- La2Zn in Cmcm, on the lattice of MgLa2: optB86b-vdW density of states within about 0.2 eV of the Fermi energy 1.169 states/eV per atom
- SnGaV4 in P4/mmm, on the lattice of V4GaGe: PBEsol density of states within about 0.2 eV of the Fermi energy 0.681 states/eV per atom